Calculated properties

C₁₀H₁₃NO₅ (P1̄) was studied in r2SCAN+rVV10 shifted to the HSE06 gap, where its refractive index at long wavelengths equals 1.79, its electronic permittivity equals 3.19, its refractive index at 589 nm equals 1.86, its birefringence at long wavelengths equals 0.477, its birefringence at 589 nm equals 0.568 and its Abbe number equals 14. Within r2SCAN+rVV10 shifted to the HSE06 gap, C22H28I2N4O2PtS2 (P-1) is found to have a refractive index at long wavelengths of 1.87, an electronic permittivity of 3.49, a refractive index at 589 nm of 1.94, a birefringence at long wavelengths of 0.217, a birefringence at 589 nm of 0.240 and a Abbe number of 15. PaUO₄ (I4₁/amd) was studied in r2SCAN+U shifted to the HSE06 gap, where its refractive index at long wavelengths equals 4.12, its electronic permittivity equals 17.0, its refractive index at 589 nm equals 0.62, its birefringence at long wavelengths equals 0.609, its birefringence at 589 nm equals 0.983 and its onset of direct absorption at 1 per μm equals 0.61 eV. Within r2SCAN+U+rVV10 shifted to the HSE06 gap, TlPbVBr₆ (P312) is found to have a refractive index at long wavelengths of 2.08, an electronic permittivity of 4.31, a refractive index at 589 nm of 2.41, a birefringence at long wavelengths of 0.090, a birefringence at 589 nm of 0.413 and an onset of direct absorption at 1 per μm of 2.11 eV. Within r2SCAN shifted to the HSE06 gap + spin-orbit coupling, BiScTeO6 (P-31c) is found to have a refractive index at long wavelengths of 2.15, an electronic permittivity of 4.61, a refractive index at 589 nm of 2.23, a birefringence at long wavelengths of 0.035, a birefringence at 589 nm of 0.030 and a Abbe number of 18. Na3AlS3 (P21/c) was studied in r2SCAN shifted to the HSE06 gap, where its refractive index at long wavelengths equals 1.92, its electronic permittivity equals 3.69, its refractive index at 589 nm equals 1.98, its birefringence at long wavelengths equals 0.035, its birefringence at 589 nm equals 0.040 and its Abbe number equals 23. Within r2SCAN shifted to the HSE06 gap, NaCO₂Br (C2/m) is found to have a refractive index at long wavelengths of 1.55, an electronic permittivity of 2.41, a refractive index at 589 nm of 1.57, a birefringence at long wavelengths of 0.192, a birefringence at 589 nm of 0.198 and a Abbe number of 41. NdPdBi (F4̄3m) was studied in r2SCAN+rVV10 shifted to the HSE06 gap (remark: 4f levels left out), where its refractive index at long wavelengths equals 4.33, its electronic permittivity equals 18.7, its refractive index at 589 nm equals 4.22, its onset of direct absorption at 1 per μm equals 0.79 eV, its calculated onset above band gap equals 0.45 eV and its onset of direct absorption at 10 per μm equals 1.33 eV. Within r2SCAN shifted to the HSE06 gap, Fr₃Hg₂F₉ (P3̄m1) is found to have a refractive index at long wavelengths of 3.60, an electronic permittivity of 13.0, a refractive index at 589 nm of 0.61, a birefringence at long wavelengths of 1.191, a birefringence at 589 nm of 0.125 and an onset of direct absorption at 1 per μm of 0.47 eV. Within r2SCAN shifted to the HSE06 gap, TiSnO₄ (I4̄m2) is found to have a refractive index at long wavelengths of 2.07, an electronic permittivity of 4.30, a refractive index at 589 nm of 2.14, a birefringence at long wavelengths of 0.021, a birefringence at 589 nm of 0.036 and a Abbe number of 22. RbCaBi (P4/nmm) was studied in r2SCAN+rVV10 shifted to the HSE06 gap, where its refractive index at long wavelengths equals 2.61, its electronic permittivity equals 6.81, its refractive index at 589 nm equals 3.28, its birefringence at long wavelengths equals 0.034, its birefringence at 589 nm equals 0.206 and its onset of direct absorption at 1 per μm equals 1.67 eV. Within r2SCAN shifted to the HSE06 gap, AgCuCdSiS₄ (I4̄) is found to have a refractive index at long wavelengths of 2.44, an electronic permittivity of 5.97, a refractive index at 589 nm of 2.65, a birefringence at long wavelengths of 0.006, a birefringence at 589 nm of 0.045 and an onset of direct absorption at 1 per μm of 2.18 eV. Within r2SCAN shifted to the HSE06 gap, B₆Sb (R3̄m) is found to have a refractive index at long wavelengths of 2.80, an electronic permittivity of 7.81, a refractive index at 589 nm of 2.93, a birefringence at long wavelengths of 0.094, a birefringence at 589 nm of 0.136 and a Abbe number of 18. C10H18O6 (P21/c) was studied in r2SCAN+rVV10 shifted to the HSE06 gap, where its refractive index at long wavelengths equals 1.62, its electronic permittivity equals 2.64, its refractive index at 589 nm equals 1.64, its birefringence at long wavelengths equals 0.027, its birefringence at 589 nm equals 0.027 and its Abbe number equals 78. Within r2SCAN+U shifted to the HSE06 gap, Pb₂NiPdO₆ (R3) is found to have a refractive index at long wavelengths of 3.17, an electronic permittivity of 10.1, a refractive index at 589 nm of 2.74, a birefringence at long wavelengths of 0.429, a birefringence at 589 nm of 0.231 and an onset of direct absorption at 1 per μm of 1.25 eV. Within r2SCAN shifted to the HSE06 gap, CsTa(AsO₄)₂ (C2/m) is found to have a refractive index at long wavelengths of 1.71, an electronic permittivity of 2.93, a refractive index at 589 nm of 1.74, a birefringence at long wavelengths of 0.032, a birefringence at 589 nm of 0.033 and a Abbe number of 38.